At the PBEsol+D3 level, tellurium (P21) (remark: doubtful: it includes the strain energy of another functional's geometry) shows an energy difference ΔE with respect to the P41 phase of 29.52 meV per atom.